First-principles data

| Compound | Space group | Method | Result |
|---|---|---|---|
| CH₉P₂O₂N | P1, #1 | r2SCAN+rVV10 | net magnetic moment μ 0.00 Bohr magnetons per atom |
| TiPdSn | P63/mmc | r2SCAN | density of states at the Fermi energy 0.57 per eV per atom |
| FeCoCsO₄ | P222₁, #17 | r2SCAN+U | cell volume per atom 20.0 A^3/atom |
| Ba₂Fe₂O₅ (dibarium ferrite) | Cm, #8 | r2SCAN | net magnetic moment μ 0.00 Bohr magnetons per atom |